Simulation summary

r2SCAN meta-GGA predicts that Ca2IrH5 (space group I4mm, No. 107) has an electron effective mass of 0.60 m₀. PBEsol+DMFT gives Rh7In (space group Fm-3m, No. 225) a max. long-lived d moment (PM state) of 0.139 Bohr magnetons, a largest instantaneous d-shell moment m_inst of 1.355 Bohr magnetons and a quasiparticle mass renormalisation of 1.227. TM predicts that TaNi (space group Cmcm, No. 63) has an electronic density of states near the Fermi level (within about 0.2 eV) of 0.846 states/eV per atom and a Fermi-surface average of v_F of 2.556 10⁵ m/s. DFT (PBEsol) gives Ba2TlTaO6 (space group Fm-3m) (-1.6% uniaxial strain along [001]) (remark: without LO-TO splitting) a highest optical phonon frequency at Γ of 812 cm⁻¹. HSE06 hybrid DFT gives BaTiN2 (space group I-42d, No. 122) a computed E_gap of 2.7 eV. DFT (PBEsol) gives Rb2LiMoF6 (space group Fm-3m, No. 225) a ΔE_f of -2.6 eV/atom. DFT (PBEsol) gives Cd4SbAsCl2 (space group I-4, No. 82) an elastic stiffness coefficient c33 of 50.29 GPa, an elastic stiffness coefficient c44 of 11.91 GPa and an isotropic Poisson ratio (VRH) of 0.403. r2SCAN meta-GGA gives CaRu2O6 (space group P-31m, No. 162) an elastic stiffness coefficient c44 of 43.76 GPa, an isotropic Poisson ratio (VRH) of 0.317, a polycrystalline longitudinal sound velocity of 5.827 km s⁻¹, a transverse wave speed c_T in a polycrystalline solid of 3.019 km s⁻¹ and a θ_D^el of 433.5 K. r2SCAN meta-GGA predicts that tetragonal YSi2 (+1.5% biaxial strain in the (110) plane) has a lowest optical phonon frequency at Γ (imaginary shown as negative) of 100.5 cm⁻¹. DFT (PBEsol) gives ordered Sr0.5Ca0.5 (space group R-3m, No. 166) an ab-plane electron-phonon resistivity at room temperature of 27.31 μΩ cm, a c-axis ρ_e-ph at room temperature of 30.01 μΩ cm, an electron-phonon coupling constant λ of 0.257 and an average distance an electron travels between collisions at room temperature of 12.77 nm. r2SCAN+rVV10 gives RbVOBr3Cl (space group P1) a b lattice parameter of 6.439 Å, a density of 3.826 g/cm^3 and a nearest-neighbor distance averaged over all atoms of 2.287 Å. r2SCAN meta-GGA gives w-BN a computed E_gap of 5.8 eV. In the lab, BN (hexagonal, P63/mmc) shows a band gap of 6.4 eV (approximate). MACE-MPA-0 (machine-learned potential) gives SnB2TiO6 (space group R-3, No. 148) a ΔE_f of -2.5 eV/atom. DFT (PBEsol) predicts that BeCd2Zn2Te5 (space group R3m) (remark: doubtful) has an average electronic part of the relative permittivity of 8.763 and an orientationally averaged refractive index in the long-wavelength limit of 2.960. DFT (PBEsol) predicts that PbTe3 (space group P4/mmm, No. 123) has a bulk modulus B_0 of 50 GPa. r2SCAN+D3(BJ)-ATM predicts that Rb2OsO2F4 (space group C2/m, No. 12) (+2.25% shear strain between [010] and [100]) has an ε(0) of 7. DFT (PBEsol) predicts that NbRuIrCu (space group Pmmm) has a lowest optical phonon frequency at Γ (imaginary shown as negative) of 130.8 cm⁻¹, an electron-phonon coupling constant λ of 0.391 and an average distance an electron travels between collisions at room temperature of 5.042 nm. HSE06 hybrid DFT predicts that MgPb4Te3SSe (space group Cm, No. 8) has an average bond length from S to its 6 closest atoms of 2.989 Å and an average bond length from Te to its 6 closest atoms of 3.188 Å. DFT (PBEsol) gives MgNbRuNi (space group F-43m, No. 216) a bulk modulus B_0 of 182 GPa. r2SCAN-L predicts that NbTaV (space group Imma, No. 74) (+4.5% shear strain between [100] and [001]) has an electronic density of states near the Fermi level (within about 0.2 eV) of 1.332 states/eV per atom, a strain energy per atom of 5.097 meV per atom and a shear stress σ_s of 2.164 GPa. r2SCAN meta-GGA gives Sc3CuRh2Ga3 (space group P-62m) an ab-plane electron-phonon resistivity at room temperature of 58.05 μΩ cm, a c-axis ρ_e-ph at room temperature of 19.29 μΩ cm, an electron-phonon coupling constant λ of 0.497 and an average distance an electron travels between collisions at room temperature of 5.163 nm. r2SCAN meta-GGA predicts that NaSrAs (space group F-43m, No. 216) has a lattice parameter a of 7.198 Å, a density of 3.304 g/cm^3, a nearest-neighbor distance averaged over all atoms of 3.117 Å and an average bond length from Sr to its 4 closest atoms of 3.117 Å. r2SCAN meta-GGA predicts that MgCdZn2Te3Se (space group Cm) has a direction-averaged hole mass m_h (harmonic mean) of 0.316 m₀, a highest zone-center phonon frequency of the computed cell of 282.4 cm⁻¹ and a ΔE_mix vs. I-42m MgCdZn2Te4 and I-42m MgCdZn2Se4 of 9.918 meV per atom. HSE06 hybrid DFT gives ScZr2Al6 (space group P6/mmm) an electronic density of states near the Fermi level (within about 0.2 eV) of 0.299 states/eV per atom. DFT (PBEsol) gives Ni2CuGa3 (space group P-3m1, No. 164) a lowest optical phonon frequency at Γ (imaginary shown as negative) of 85.66 cm⁻¹. optB88-vdW predicts that rocksalt InSe has an atomic volume of 26 Å³/atom. r2SCAN+D3(BJ) predicts that CsHO (space group Cmc21, No. 36) (+3% biaxial strain in the (001) plane) has a strain energy per atom of 3.234 meV per atom and an average of the two in-plane principal stresses (tension taken as positive) of 0.915 GPa. DFT-LDA predicts that Mg2AlSi (space group Amm2, No. 38) has an atomic volume of 19 Å³/atom. DFT-LDA predicts that Rb3YCl6 (space group R-3) has a ΔE_f of -2.3 eV/atom. AM05 gives LaYAuZn (space group F-43m) an electronic density of states near the Fermi level (within about 0.2 eV) of 0.873 states/eV per atom and a Fermi-surface average of v_F of 4.020 10⁵ m/s. r2SCAN meta-GGA predicts that SrPb4SeS4 (space group Imm2, No. 44) has an average bond length from S to its 6 closest atoms of 3.008 Å. DFT-LDA gives SrScZn2Ga2 (space group P-3m1, No. 164) an atomic volume of 20 Å³/atom.